* SnGe2O4 (P42/mbc, no. 135): DFT-r2SCAN elastic shear modulus 28 GPa, modulus of elasticity in tension 76 GPa
* Li3In5O9 (Cm): DFT-r2SCAN bulk elastic modulus 114 GPa
* Zr2N2Po (P21/c, no. 14): DFT-r2SCAN theoretical E_gap 0.70 eV
* thallium magnesium oxide (Tl2MgO4) (Fd-3m, no. 227): DFT-r2SCAN bulk elastic modulus 126 GPa
* gallium technetium nitride (Ga3TcN4) (Pmn21, no. 31), (010) slab: DFT-r2SCAN work function 4.94 eV
* intermetallic Y4RhPd15 (P4/mmm, no. 123): DFT-r2SCAN average volume per atom 16.7 Å3/atom
* aluminum tantalum oxide (Al3TaO7) (P-1, no. 2): DFT-HSE06 theoretical E_g^dir 5.15 eV, theoretical band gap including spin-orbit coupling 5.09 eV
* CaPt3 (Pm-3m): DFT-r2SCAN magnetic moment per atom 0.00 μB per atom
* MgCdAs4 (F222), (011) surface: DFT-r2SCAN surface energy γ 0.64 J/m^2
* lithium iron oxide (LiFeO2) (P63mc, no. 186), (21-30) slab: DFT-r2SCAN surface energy γ 1.02 J/m^2
* Ba3Sr3Mn4Cr2O18 (P321, no. 150): DFT-r2SCAN (remark: the magnetic order is undecided) magnetic moment per atom 0.13 μB per atom
* In3AsSe3(010) (Cm, no. 8): r2SCAN+rVV10 valence band maximum below the vacuum level 5.48 eV
* intermetallic ZnAl4 (R-3m, no. 166): DFT-r2SCAN average volume per atom 15.7 Å3/atom
* spinel Na2MoO4: r2SCAN+U+rVV10 theoretical E_g^dir 4.89 eV; vs experimental value: optical gap = 4.57 eV (absorption edge from [F(R)hv]^2 plot, UV-Vis diffuse reflectance)
* intermetallic Os2Ir3Pd2(0001) (R-3m, no. 166): DFT-r2SCAN work function 4.80 eV
* rhodium iridium sulfide (RhIr2S4) (C2/m, no. 12), (100) slab, slab: large: the study of adsorption in BEEF-vdW (on RPBE's structures) Bayesian error estimate for the OH adsorption energy (BEEF-vdW) 0.11 eV, Bayesian error estimate for the OOH adsorption energy (BEEF-vdW) 0.37 eV, BEEF-vdW ensemble uncertainty in the adsorption energy difference between OH and OOH 0.33 eV